crystal & symmetry & case & functional & remark & result & experiment \\
\hline
LiYTe$_{2}$ & R3m, No. 160 & - & WC & - & hole effective mass (harmonic mean over directions) 1.039 m₀ & - \\
LaYO$_{3}$ & P$\bar{3}$m1, No. 164 & +0.8% (0001) biaxial strain & r2SCAN+D3(BJ) & - & hole effective mass (harmonic mean over directions) 9.131 m₀ & - \\
Cd$_{3}$AlGaSnO$_{8}$ & Cm, No. 8 & +1% (010) biaxial strain & SCAN & doubtful & hole effective mass (harmonic mean over directions) 2.492 m₀ & - \\
SnGeO$_{4}$ & I$\bar{4}$, No. 82 & same cell size and shape as SnSiO$_{4}$ & DFT-r2SCAN & doubtful & hole effective mass (harmonic mean over directions) 3.618 m₀ & - \\
CdZnSeTe & Pm, No. 6 & +1% (001) biaxial strain & DFT-PBE & - & hole effective mass (harmonic mean over directions) 0.178 m₀; strain energy 1.112 meV atom⁻¹; average in-plane stress (tensile positive) 0.707 GPa & - \\
cadmium dolomite (MgCdC$_{2}$O$_{6}$) & - & - & DFT-PBE & doubtful & hole effective mass (harmonic mean over directions) 3.008 m₀ & - \\
Cs$_{2}$CaH$_{2}$Cl$_{2}$ & P4/mmm, No. 123 & same cell size and shape as Rb$_{2}$CaH$_{2}$Cl$_{2}$ & r2SCAN+rVV10 & - & hole effective mass (harmonic mean over directions) 2.784 m₀ & - \\
anatase TiO$_{2}$ & I4$_{1}$/amd, No. 141 & +1.6% (100) biaxial strain & mBJ & - & hole effective mass (harmonic mean over directions) 2.048 m₀ & unstrained TiO2 (anatase, I41/amd): hole mass 0.8 m_e \\